Simulation summary

AlN, Mg_Al–Si_Al, charge +1, spin 1/2, about C1 symmetry, nucleus: Al with 4 N at 1.87 to 1.91 Å, 1.91 Å from the atom with the most spin by HSE06 (remark: the isotropic part lacks core polarization) -> aluminum-27 A-tensor principal value closest to zero -23.4 MHz, ²⁷Al principal hyperfine constant Aii (middle in magnitude) -25.8 MHz, largest-magnitude principal component of A(²⁷Al) -26.7 MHz
theta-Al₂O₃ (C2/m, No. 12), N_O–v_Al, charge +1, spin 1/2, on the Al site with 4 O at a mean 1.77 Å and the O site with 3 Al at a mean 1.83 Å, about C1 symmetry, nucleus: Al with 6 O at 1.83 to 2.07 Å, 3.12 Å from the atom with the most spin by HSE06 (remark: the isotropic part lacks core polarization) -> aluminum-27 A-tensor principal value closest to zero 13.4 MHz, ²⁷Al principal hyperfine constant Aii (middle in magnitude) 13.6 MHz, largest-magnitude principal component of A(²⁷Al) 20.8 MHz